Computed values

At the rev-vdW-DF2 level, the reaction Ru(C2H5)(Cp)* → Ru(C2H5)* + (Cp)* on Ru(10-11) (remark: this method missed its lab check; the barrier may be far too high, as the path may not begin at the reactant's lowest pose) shows an activation barrier from the adsorbed reactant of 0.70 eV.